Computed values

Within r2SCAN+rVV10//rev-vdW-DF2, CH3C(CH)N* dissociation to CH3C(C)N* + H* at the (321) surface of molybdenum (remark: the same calculation in rev-vdW-DF2 missed its lab check) is found to have an E_TS − E_IS, with the adsorbed reactant as initial state of 0.75 eV.
Within optB88-vdW//rev-vdW-DF2, RuOF* → RuO* + F* on Ru(0001) precovered with 23.6 B/nm² (1.02 nm² cell) (remark: the same calculation in rev-vdW-DF2 missed its lab check on clean surfaces' barriers; a pose with a barely broken bond is lower; an adsorbed state may be short-lived; the layer has a lower arrangement that the search missed; the surface itself rearranges; the search may have missed a lower arrangement of the layer; only an estimate, as no saddle converged) is found to have an E_TS − E_IS, with the adsorbed reactant as initial state of 0.04 eV.